First-principles data

At the PET-MAD-S 1.6 (machine-learned potential) level, YAl3B2N6 in P3m1 (remark: without LO-TO splitting) shows a top zone-centre optical mode of 1171 cm^-1.